Simulation summary

When WNbSSe3 in P3m1 (at 8 GPa) is calculated with optB88-vdW, the density of states within about 0.2 eV of the Fermi level is 0.473 states/eV per atom. When Al3ZnMg3Ge2 in P-62m is calculated with revTPSS, the density of states within about 0.2 eV of the Fermi level is 0.264 states/eV per atom. We ran r2SCAN-L on InZrSi2 in P4/mmm (on the lattice of ZrInAl2) and found that its density of states within about 0.2 eV of the Fermi level is 0.519 states/eV per atom. When ZrPt3Si2 in P6/mmm (on the lattice of ZrCo3Si2) is calculated with LDA (VWN), the density of states within about 0.2 eV of the Fermi level is 0.396 states/eV per atom. We ran HSE06 on Au2RhSc in P4/mmm (-3% uniaxial strain along [110]) and found that its density of states within about 0.2 eV of the Fermi level is 0.099 states/eV per atom and its uniaxial stress, positive in tension is -6.549 GPa. We ran HSE06 on Al2Ti in Pmmn and found that its density of states within about 0.2 eV of the Fermi level is 0.439 states/eV per atom. When SnAuNi in I4/mmm (-1.5% uniaxial strain along [100]) is calculated with r²SCAN, the density of states within about 0.2 eV of the Fermi level is 0.634 states/eV per atom, the energy relative to the unstrained cell is 1.243 meV/atom and the uniaxial stress, positive in tension is -1.487 GPa. When AlMn3V2 in Cmmm (+1.6% uniaxial strain along [100]) is calculated with r²SCAN (remark: doubtful), the density of states within about 0.2 eV of the Fermi level is 0.337 states/eV per atom, the spin polarisation near the Fermi level is 49.89 %, the largest spin moment on one atom is 3.184 μB, the energy relative to the unstrained cell is 2.347 meV/atom and the uniaxial stress, positive in tension is 3.451 GPa. We ran SCAN+rVV10 on Si2Ge3C in Imm2 and found that its density of states within about 0.2 eV of the Fermi level is 0.026 states/eV per atom. We ran mBEEF on SnAu2 in I4/mmm and found that its density of states within about 0.2 eV of the Fermi level is 0.282 states/eV per atom and its mean Fermi velocity is 11.59 10⁵ m/s. We ran LDA on PtSSe in R-3m and found that its density of states within about 0.2 eV of the Fermi level is 0.152 states/eV per atom. When Heusler TiMnCo2 in Fm-3m is calculated with WC, the density of states within about 0.2 eV of the Fermi level is 0.526 states/eV per atom, the mean Fermi velocity is 2.964 10⁵ m/s, the spin polarisation near the Fermi level is 61.05 % and the largest spin moment on one atom is 3.032 μB. When Ta3Nb4 in I4/mmm (-1.5% biaxial strain in the (110) plane) is calculated with r2SCAN+D3(BJ), the density of states within about 0.2 eV of the Fermi level is 1.383 states/eV per atom, the energy relative to the unstrained cell is 6.316 meV/atom and the mean in-plane stress, positive in tension is -3.696 GPa. When CrHf2N in R-3m is calculated with HSE03, the density of states within about 0.2 eV of the Fermi level is 0.373 states/eV per atom, the spin polarisation near the Fermi level is 3.09 % and the largest spin moment on one atom is 4.195 μB. When Sb2AlP2As in P-3m1 is calculated with SG4 (remark: doubtful: the k-mesh, or the interpolation on it, may be too coarse), the density of states within about 0.2 eV of the Fermi level is 0.380 states/eV per atom. When Sr2AuO4 in I4/mmm is calculated with r2SCAN+rVV10, the density of states within about 0.2 eV of the Fermi level is 0.073 states/eV per atom. We ran vdW-DF on Ni2Nb in Fd-3m and found that its density of states within about 0.2 eV of the Fermi level is 1.837 states/eV per atom. We ran MS-B86bl on InCu2 in Cmcm (+0.5% biaxial strain in the (001) plane) and found that its density of states within about 0.2 eV of the Fermi level is 0.276 states/eV per atom. We ran PBEsol on AlNiRuMo in F-43m (on the lattice of TiRuNiAl) and found that its density of states within about 0.2 eV of the Fermi level is 1.141 states/eV per atom, its mean Fermi velocity is 2.148 10⁵ m/s, its spin polarisation near the Fermi level is -32.63 % and its largest spin moment on one atom is 0.481 μB. When Li2Cu in P4/mmm is calculated with WC, the density of states within about 0.2 eV of the Fermi level is 0.358 states/eV per atom. We ran PBEsol on ScTe (scandium monotelluride) in P4/nmm and found that its density of states within about 0.2 eV of the Fermi level is 0.630 states/eV per atom, its mean Fermi velocity is 4.111 10⁵ m/s, its Drude plasma energy (mean over directions) is 3.644 eV, its Drude plasma energy (in the basal plane) is 4.230 eV, its Drude plasma energy (along c) is 2.011 eV and its resistivity times mean free path, ρλ (mean over directions) is 17.21 10⁻¹⁶ Ω m². When InAl3N2As2 in P3m1 is calculated with PBEsol+D3(BJ)+SOC, the density of states within about 0.2 eV of the Fermi level is 0.084 states/eV per atom. We ran AM05 on AlNb3C2N2 in P3m1 and found that its density of states within about 0.2 eV of the Fermi level is 0.516 states/eV per atom. When GaZn2SrGe in I4mm is calculated with MS-PBEl, the density of states within about 0.2 eV of the Fermi level is 0.252 states/eV per atom. We ran r²SCAN on RuSn2 in I4/mcm and found that its density of states within about 0.2 eV of the Fermi level is 0.596 states/eV per atom. We ran AM05 on PdLaP in P63/mmc and found that its density of states within about 0.2 eV of the Fermi level is 0.357 states/eV per atom. We ran LDA on NiCaS2 in Cmcm and found that its density of states within about 0.2 eV of the Fermi level is 0.472 states/eV per atom. We ran r2SCAN+rVV10 on Pt3Se4Te2 in P3m1 (at 1 GPa) and found that its density of states within about 0.2 eV of the Fermi level is 0.295 states/eV per atom. We ran PBEsol on Sc4As3S in Cmmm (+1% biaxial strain in the (001) plane) and found that its density of states within about 0.2 eV of the Fermi level is 0.237 states/eV per atom, its energy relative to the unstrained cell is 2.314 meV/atom and its mean in-plane stress, positive in tension is 1.895 GPa. When IrRuTiMg in F-43m (+2% biaxial strain in the (111) plane, other dimensions held) is calculated with HSE06, the density of states within about 0.2 eV of the Fermi level is 0.496 states/eV per atom, the mean Fermi velocity is 6.032 10⁵ m/s, the energy relative to the unstrained cell is 16.09 meV/atom and the mean in-plane stress, positive in tension is 8.481 GPa. When ZnRu2W in Fm-3m (at 10 GPa) is calculated with LDA, the density of states within about 0.2 eV of the Fermi level is 0.162 states/eV per atom and the mean Fermi velocity is 5.511 10⁵ m/s. When ZnBa2 in Amm2 (on the lattice of Ba2Au) is calculated with HSE06, the density of states within about 0.2 eV of the Fermi level is 0.847 states/eV per atom and the mean Fermi velocity is 2.678 10⁵ m/s.